a free-standing (100) film of 2 cation layers cut from polar orthorhombic (Pca21) Hf0.5Zr0.5O2, polar axis c, Hf and Zr in alternate planes, bare, faces named by its polarization as cut
functional: r2SCAN+rVV10
remark: not checked against measurements
energy of the crystal that it was cut from relative to the bulk monoclinic (P21/c) phase: 38.7 meV per cation

free-standing (101) slab of tetragonal (P42/nmc) HfO<sub>2</sub> with 5 cation layers, top and bottom surfaces each with 1 × (3 O removed, 2 N put in their place) per 45 Å² in-plane cell, indices in the 3.6 × 3.6 × 5.2 Å basis
functional: LDA on r2SCAN+rVV10 geometries
remark: not checked against measurements
energy of the crystal that it was cut from relative to the bulk monoclinic (P21/c) phase: 114.6 meV per cation

a free-standing (112) film of 8 cation layers cut from tetragonal (P42/nmc) ZrO2, indexed on a 3.6 × 3.6 × 5.2 Å cell, with 3 NH3 taken up on each face per 37 Å² cell
functional: r2SCAN on r2SCAN+rVV10 geometries
remark: not checked against measurements
energy of the crystal that it was cut from relative to the bulk monoclinic (P21/c) phase: 79.8 meV per cation